First-principles data

Task: estimate the scalar-relativistic r2SCAN result for a two-atom system of uncharged Te and Bi in free space (lowest electronic state found, spin-unrestricted).
Answer: excess of α over β electrons at an interatomic distance of 0.9 Å 1, excess of α over β electrons at an interatomic distance of 1 Å 1, excess of α over β electrons at an interatomic distance of 1.1 Å 1, excess of α over β electrons at an interatomic distance of 1.2 Å 1, excess of α over β electrons at an interatomic distance of 1.3 Å 1 and excess of α over β electrons at an interatomic distance of 1.4 Å 1

Task: estimate the scalar-relativistic ωB97M-V result for an isolated pair of neutral K and Lu atoms (lowest electronic state found, spin-unrestricted) (remark: unlike r2SCAN's).
Answer: excess of α over β electrons at an interatomic distance of 0.4 Å 0.00, excess of α over β electrons at an interatomic distance of 1.1 Å 2, excess of α over β electrons at an interatomic distance of 1.2 Å 2, excess of α over β electrons at an interatomic distance of 1.3 Å 2 and excess of α over β electrons at an interatomic distance of 1.4 Å 2

Q: What does scalar-relativistic r2SCAN give for a two-atom system of uncharged Kr and Cd in free space (lowest electronic state found, spin-unrestricted)?
A: The excess of α over β electrons at an interatomic distance of 1.3 Å is 0.00, the excess of α over β electrons at an interatomic distance of 1.4 Å is 0.00, the excess of α over β electrons at an interatomic distance of 1.5 Å is 0.00, the excess of α over β electrons at an interatomic distance of 1.6 Å is 0.00, the excess of α over β electrons at an interatomic distance of 1.8 Å is 0.00 and the excess of α over β electrons at an interatomic distance of 2 Å is 0.00.

Task: estimate the scalar-relativistic r2SCAN result for a two-atom system of uncharged S and As in free space (lowest electronic state found, spin-unrestricted).
Answer: excess of α over β electrons at an interatomic distance of 1.8 Å 1 and excess of α over β electrons at an interatomic distance of 2 Å 1

Q: What does scalar-relativistic LDA give for a two-atom system of uncharged F and Cd in free space (lowest electronic state found, spin-unrestricted) (remark: unlike r2SCAN's)?
A: The excess of α over β electrons at an interatomic distance of 0.25 Å is 1 and the excess of α over β electrons at an interatomic distance of 0.3 Å is 1.

Q: What does scalar-relativistic r2SCAN give for a two-atom system of uncharged H and Mo in free space (lowest electronic state found, spin-unrestricted)?
A: The excess of α over β electrons at an interatomic distance of 0.05 Å is 5, the excess of α over β electrons at an interatomic distance of 0.07 Å is 5, the excess of α over β electrons at an interatomic distance of 0.1 Å is 5, the excess of α over β electrons at an interatomic distance of 0.125 Å is 5, the excess of α over β electrons at an interatomic distance of 0.15 Å is 5 and the excess of α over β electrons at an interatomic distance of 0.2 Å is 5.

Q: What does scalar-relativistic r2SCAN give for a two-atom system of uncharged Al and Rb in free space (lowest electronic state found, spin-unrestricted)?
A: The excess of α over β electrons at an interatomic distance of 1.3 Å is 2, the excess of α over β electrons at an interatomic distance of 1.4 Å is 2, the excess of α over β electrons at an interatomic distance of 1.5 Å is 2, the excess of α over β electrons at an interatomic distance of 1.6 Å is 2, the excess of α over β electrons at an interatomic distance of 1.8 Å is 2 and the excess of α over β electrons at an interatomic distance of 2 Å is 2.

Task: estimate the scalar-relativistic r2SCAN result for a two-atom system of uncharged N and Kr in free space (lowest electronic state found, spin-unrestricted).
Answer: excess of α over β electrons at an interatomic distance of 0.5 Å 1, excess of α over β electrons at an interatomic distance of 0.6 Å 1, excess of α over β electrons at an interatomic distance of 0.7 Å 1, excess of α over β electrons at an interatomic distance of 0.8 Å 1, excess of α over β electrons at an interatomic distance of 0.9 Å 1 and excess of α over β electrons at an interatomic distance of 1 Å 1